Simulation summary

We ran DFT-r2SCAN on Ag2Au2Ti5Zr3 (Imm2) and found that its volume is 18.7 Å³/atom.
When the (110) AuZr3 surface (P4/mmm) (11.3 Å film) is calculated with DFT-r2SCAN, the electronic density of states near the Fermi level (within about 0.2 eV) is 1.122 states/eV per atom.